Te4Y2Zn (Fd-3m, no. 227) | HSE06+D3 | ΔH_f: -1.30 eV per atom
Fe2Mn3NaS6 (C2, no. 5) | r2SCAN | volume per atom: 21.3 Å³/atom
CeBr3 (cerium tribromide) (P63/m, no. 176) | r2SCAN | ΔH_f: -2.20 eV per atom [expt.: formation enthalpy -887 kJ/mol (hexagonal, 298 K)]
Mn2C (Pnnm) | r2SCAN | largest local moment: 2.55 μ_B | magnetization: 1.95 T | absolute value of the spin polarization at E_F: 13 % | FM stabilisation energy against the most favourable competing order: 75.1 meV per magnetic atom
Sr2NiRuO6 (I4/m) | r2SCAN | ρ: 6.05 g/cm3 | atomisation energy per atom: 5.17 eV per atom | DOS at E_F: 0.561 per eV per atom
GaLu3O6 (Cmc21, no. 36) | a fit to the RPA's screening (on r2SCAN's bands) | inverse screening length μ: 1.47 Å⁻¹
AlFeLi2O4 (P2/m, no. 10) | r2SCAN+U | largest local moment: 3.98 μ_B | magnetization: 0.00 T | FM stabilisation energy against the most favourable competing order: -11 meV per magnetic atom
CoGa4LuZn (P4/mmm, no. 123) | r2SCAN | current spin polarisation (positive for majority spin): 0.0 %